Calculated properties

| formula | case | functional | remark | lower limit of log10 of the uptake rate on Mo(110) over that on SiO2 (350 °C) | upper limit of log10 of the uptake rate on Mo(110) over that on SiO2 (350 °C) |
|---|---|---|---|---|---|
| bare Mo(110) surface relative to amorphous SiO₂ with 4.1 OH nm⁻² | initial uptake of Mo(C6H6)2 after the inhibitor bis(dimethylamino)dimethylsilane (100 Pa; a layer with a one-molecule gap in each cell wherever it stays), precursor at 10 Pa | transition-state theory on r2SCAN+rVV10 (no better than guessing on published processes) | this method missed its lab check on sticking probabilities; first steps on ideal surfaces, not a film's selectivity; one patch of a glass that a learned potential made; the limits are for a further step that takes 1 s or no time; the slab has a lower form; this approach missed its lab check on selectivity; uptake on Mo(110) may be too high; uptake on SiO2 is rough | 14.8 | 16.0 |